## CoPdO2 delafossite, neutral palladium vacancy (VPd), supercell of 28 atoms
r²SCAN results
remark: doubtful
density of states within about 0.4 eV of the Fermi level: 0.281 states/eV per atom

## AlCo8NbTi2 (#25)
GGA-PBEsol results
density of states within about 0.4 eV of the Fermi level: 1.368 states/eV per atom
spin polarisation near the Fermi level: -0.70 %
largest spin moment on one atom: 0.019 μB

## GaTaP (#189)
LDA results
density of states within about 0.4 eV of the Fermi level: 0.482 states/eV per atom

## SnCu3 (#194), neutral tin vacancy (VSn), supercell of 24 atoms
BLYP results
density of states within about 0.4 eV of the Fermi level: 0.288 states/eV per atom

## O1-TiLiS2, substitutional arsenic on the sulfur site (AsS), 12.5% As-doped
GGA-PBEsol results
density of states within about 0.4 eV of the Fermi level: 0.418 states/eV per atom

## MoAs2 (#12)
rSCAN results
density of states within about 0.4 eV of the Fermi level: 0.363 states/eV per atom

## Ag3Sb (#59), substitutional silicon on the antimony site (SiSb), +1% equibiaxial strain parallel to (010), Si doping level 25%
GGA-PBE results
density of states within about 0.4 eV of the Fermi level: 0.277 states/eV per atom

## ordered Hf0.75Ti0.25N (#65)
GGA-PBEsol results
density of states within about 0.4 eV of the Fermi level: 0.365 states/eV per atom